| formula | symmetry | system | method | remark | formation energy [eV] |
|---|---|---|---|---|---|
| YAlO₃ | Imma | neutral Li in an interstitial position, pure-element reservoirs, 40-atom supercell | SevenNet-0 (machine-learned potential) | - | 2.82 |
| AuAg₇ | Pmm2 | neutral Au vacancy, 32-site supercell, μ_Ag at the Ag-rich limit | PET-OMat-S (machine-learned potential) | - | 0.69 |
| InGa2AlSb4 | Pmm2 | neutral Al-on-Ga antisite (site 1 of 2), under -2.25% of biaxial strain in the (100) plane ({100} on the underlying tetragonal axes), 32-atom cell, from the pure elements | DFT (PBEsol) | doubtful | 0.03 |
| 6H-SiC | P6₃mc | neutral Si-on-C antisite (site 1 of 3), 48-site supercell, μ_C at the C-rich limit | PET-OMAD-S (machine-learned potential) | - | 4.86 |